Simulation summary

compound & symmetry & case & functional & remark & result \\
\hline
MnCr2O4 & C2/m & - & DFT-PBEsol & - & enthalpy of formation -1.77 eV/atom \\
AgSrOF & P4/nmm & at 8 GPa & DFT-PBE & - & cell volume per atom 14.6 Å^3/atom \\
PtSSe & - & 2D form, both in-plane lattice constants changed by +3% & DFT-PBE & - & electron affinity (EA) 4.60 eV \\
LiAuO & Fddd & - & DFT-r2SCAN & - & CBM effective mass 1.23 m₀ \\
InWO3 & Pm-3m & -1.5% uniaxial strain along [001] & PET-OMat-S (machine-learned potential) & - & lowest optical-branch frequency at the BZ center (negative for an imaginary mode) 78.17 cm^-1 \\
TiThB$_{4}$ & Cmmm & - & PET-MAD-S 1.6 (machine-learned potential) & - & cell volume per atom 11.2 Å^3/atom \\
Sn$_{2}$Ni$_{3}$Sb$_{2}$ & C2/m & biaxially strained by -1% in the (100) plane & DFT-PBEsol & - & DOS within ~0.2 eV of E$_{F}$ 0.421 states/eV per atom; energy difference ΔE with respect to the unstrained lattice 2.054 meV/atom; direction-averaged in-plane stress σ$_{ip}$ (positive for tension) -1.769 GPa \\
TaSiAs & P4/nmm & - & PET-OMAD-S (machine-learned potential) & - & lowest optical-branch frequency at the BZ center (negative for an imaginary mode) 103.5 cm^-1 \\
ordered CdSe$_{0.5}$Te$_{0.5}$ & P3m1 & - & DFT-PBE & - & enthalpy of formation -0.52 eV/atom \\
ordered HgSe$_{0.5}$Te$_{0.5}$ & P3m1 & - & PET-OMat-S (machine-learned potential) & - & bulk elastic modulus 36 GPa \\
MoVTe$_{4}$ & P2/m & - & rVV10 & doubtful & calculated band gap E$_{g}$ 0.00 eV \\
CuH$_{2}$ & P4$_{2}$/mnm & - & PBE+D3 & doubtful: it relaxed to a cell whose proportions differ from the given one's by over 8% & cell volume per atom 7.1 Å^3/atom \\